Computed values

- wurtzite AlN, Al-site Si next to a N vacancy defect, charge -1, spin 1/2, about Cs symmetry, nucleus: N with 4 Al at 1.86 to 1.93 Å, 3.52 Å from the atom with the most spin, mean of 2 alike: HSE isotropic ¹⁴N hyperfine coupling a 26.3 MHz, axial ¹⁴N hyperfine coupling b (A∥ = a + 2b) 2.35 MHz, quadrupole coupling eQVzz/h of ¹⁴N -0.23 MHz, field-gradient asymmetry η 0.77, net spin on the atom (in its Voronoi cell) 0.056 electrons, net s spin on the atom (in its PAW sphere) 0.009 electrons
- wurtzite GaN (P6₃mc), Ga-site Ca next to Ga-site Si, charge +1, spin 1/2, about C1 symmetry, nucleus: N with 4 Ga at 1.93 to 1.96 Å, 2.89 Å from the atom with the most spin: DD-PBE0 on HSE06 geometries isotropic ¹⁴N hyperfine coupling a 3.51 MHz, axial ¹⁴N hyperfine coupling b (A∥ = a + 2b) 3.74 MHz, quadrupole coupling eQVzz/h of ¹⁴N 0.30 MHz, net spin on the atom (in its Voronoi cell) 0.067 electrons
- h-BN (P63/mmc), B on N's site, at the measured lattice, charge -1, spin 1/2, about C3v symmetry, nucleus: N with 3 B at 1.44 to 1.45 Å, 3.27 Å from the atom with the most spin, mean of 3 alike: HSE isotropic ¹⁴N hyperfine coupling a 3.96 MHz, axial ¹⁴N hyperfine coupling b (A∥ = a + 2b) 0.90 MHz, quadrupole coupling eQVzz/h of ¹⁴N -0.17 MHz, field-gradient asymmetry η 0.01, net spin on the atom (in its Voronoi cell) 0.019 electrons, net s spin on the atom (in its PAW sphere) 0.001 electrons